formula, symmetry, case, theory, remark, result
MoSSe, -, free-standing 2D crystal, PBE, doubtful, density of states within about 0.2 eV of the Fermi energy 0.439 states/eV per atom
V₂B₃, Cmcm, -, r2SCAN, -, density of states within about 0.2 eV of the Fermi energy 0.377 states/eV per atom
Chevrel-phase BaMo₆S₈, -, -1% (0001) biaxial strain, r2SCAN, -, calculated bandgap energy 0.00 eV
karrooite (magnesium dititanate), Cmcm, -1% (100) biaxial strain, GFN1-xTB (tight binding), -, hole effective mass m_h* harmonically averaged over directions 0.772 m_0; E_strained − E_unstrained 1.095 meV atom⁻¹; ⟨σ_∥⟩ (tension positive) -1.784 GPa
copper scandium oxide (CuScO₂), P6₃/mmc, using the CuInO₂ cell parameters, MACE-MPA-0 (machine-learned potential), -, "C44 25.54 GPa; ν_H 0.288; polycrystalline longitudinal sound velocity 5.892 km/s; speed of sound (shear waves, polycrystal) 3.217 km/s; Debye characteristic temperature from elastic data 439.1 K"
cubic scandium nitride, -, +1.6% (001) biaxial strain, LDA, -, density of states within about 0.2 eV of the Fermi energy 0.029 states/eV per atom
magnesium germanium arsenide (MgGeAs₂), I-42d, -, MS2, -, hole effective mass m_h* harmonically averaged over directions 0.202 m_0
NbTi₃Ge₄, Pmmm, -, PET-OMAD-S (machine-learned potential), -, V/N 15.8 Å^3/atom